Calculated properties

When Ir(CO) on Si-terminated IrSi(011) (cell axes b < a < c) pre-covered with 15.3 Si/nm² (lateral cell area: 1.57 nm²) is calculated with RPBE//rev-vdW-DF2 (remark: the same calculation in rev-vdW-DF2 missed its lab check on clean surfaces; the surface itself rearranges; the layer rearranges into a lower form than its reference; an adsorbed state may be short-lived; the layer is metastable), the reaction energy to form it from solid iridium and gaseous CH$_4$, H$_2$O and H$_2$ is 0.58 eV and the shift in adsorption energy vs. the clean surface (positive if weaker) is -1.03 eV.